Computed values

Q: What does r²SCAN give for CsGaH4 in Pnma?
A: The me* is 0.87 m_e.

Task: estimate the r²SCAN result for ZrMoB3 in Cmcm.
Answer: shear modulus 218 GPa, tensile modulus 518 GPa, negative ratio of transverse to axial strain 0.19, mass density 7.11 g/cm3, bulk modulus under hydrostatic loading 274 GPa and universal elastic anisotropy (AU) 0.19

Q: What does r²SCAN give for yttrium zinc silicide (YZnSi) in P-6m2, No. 187?
A: The spectral reflectance R(λ) at 450 nm is 39 %, the spectral reflectance R(λ) at 550 nm is 47 %, the spectral reflectance R(λ) at 633 nm is 50 % and the spectral reflectance R(λ) at 650 nm is 51 %.

Task: estimate the r2SCAN+U result for calcium uranium oxide (Ca2U2O7) in P-1, No. 2.
Answer: size of the spin moment per uranium atom with spin-orbit interaction included 0.76 μB and total spin moment (SOC included) 1.86 μB per formula unit

Task: estimate the r²SCAN result for lithium ruthenium oxide (LiRu3O8) in P2_1/c, No. 14.
Answer: electron m* at 2° relative to the c axis 4.3 m_e, electron effective mass along the b axis 10 m_e and electron mass in a direction 2° away from the perpendicular to the b–c plane 13 m_e

Q: What does r2SCAN+rVV10 give for Rb3TlPu3Se8 in R-3m?
A: The number of 4p electrons per rubidium atom in filled states is 6.0, the occupied Rb 4p band center relative to the Fermi level is -11.26 eV, the number of 6s electrons per thallium atom in filled states is 1.3, the occupied Tl 6s band center relative to the Fermi level is -5.95 eV, the number of 6p electrons per thallium atom in filled states is 1.4 and the number of 6d electrons per plutonium atom in filled states is 2.1.

Q: What does r2SCAN+rVV10 give for TiVSe2I2 in Imm2, No. 44?
A: The size of the spin moment per titanium atom with spin-orbit interaction included is 0.68 μB, the size of the spin moment per vanadium atom with spin-orbit interaction included is 2.00 μB and the total spin moment (SOC included) is 3.00 μB per formula unit.

Task: estimate the r²SCAN result for intermetallic Sc3TiIr4 in P4/mmm, No. 123.
Answer: K0 187 GPa

Task: estimate the r²SCAN result for calcium hafnium sulfide (Ca2HfS4) in Pbam, No. 55.
Answer: modulus of the hafnium nuclear quadrupole coupling e²Qq/h 1308 MHz and highest zero-field quadrupole resonance frequency of the Hf nuclei 276 MHz

Task: estimate the r²SCAN result for barium nickel scandium sulfide (BaNiScS3) in P-1, No. 2.
Answer: mean energy of the filled sulfur 3p states measured from the valence band edge -3.53 eV

Q: What does r2SCAN+U give for calcium lanthanum vanadium oxide (CaLa2VO6) in P2_1/c, No. 14?
A: The shear modulus is 65.5 GPa, the tensile modulus is 171 GPa, the negative ratio of transverse to axial strain is 0.30, the mass density is 5.76 g/cm3, the bulk modulus under hydrostatic loading is 144 GPa and the universal elastic anisotropy (AU) is 0.27.

Q: What does HSE06 give for cesium zinc thallium antimonide (CsZn2TlSb2) in P-3m1, No. 164?
A: The calculated E_gap is 0.69 eV.

Task: estimate the r²SCAN result for intermetallic Sr5LaZn6 in Cmmm, No. 65.
Answer: spectral reflectance R(λ) at 450 nm 55 %, spectral reflectance R(λ) at 550 nm 64 %, spectral reflectance R(λ) at 633 nm 61 % and spectral reflectance R(λ) at 650 nm 61 %

Q: What does r²SCAN give for intermetallic HoRuGa3 in Pm-3m, No. 221?
A: The avg. Bader charge (Ho) is 1.50 e, the avg. Bader charge (Ru) is -1.00 e and the avg. Bader charge (Ga) is -0.17 e.

Task: estimate the r²SCAN result for SrCaGa2 in Amm2.
Answer: cell volume per atom 28.9 Å3/atom

Task: estimate the r²SCAN result for La2Ni4InSi3 in P-4m2.
Answer: number of 5s electrons per indium atom in filled states 1.1, occupied In 5s band center relative to the Fermi level -6.12 eV, number of 5p electrons per indium atom in filled states 2.2, occupied In 5p band center relative to the Fermi level -3.57 eV, number of 3p electrons per silicon atom in filled states 3.0 and occupied Si 3p band center relative to the Fermi level -3.12 eV